* ordered Ba0.5Sr1.5MgAs2 (space group Cm): r2SCAN formation energy from the elements -1.3 eV atom⁻¹
* Cd4Se4SnTe (space group R3m): r2SCAN average DOS within approximately ±0.2 eV of the Fermi level 0.126 states/eV per atom
* CHf4N2 (space group I-4m2): rev-vdW-DF2 calculated band gap 0.0 eV
* Br2FLa (space group P63/mmc), +1.5% uniaxial strain along [11-20]: LDA average volume per atom 25 Å³/atom